DFT results

Within rev-vdW-DF2, an ordered monolayer of the thiol C12H23F3S (R-SH → RS* + ½ H2, R = 12,12,12-trifluorododecyl) on clean Cu(100) (4.51 molecules/nm², 2 per cell) (remark: not checked against measurements; without the metal adatoms that real thiolates bind) is found to have an energy change per molecule on reaction of the gas with the uncoated surface (negative if energy is released) of -2.40 eV and a grafting energy per unit area from the vapour onto the ungrafted surface (negative = favourable) of -10.8 eV/nm².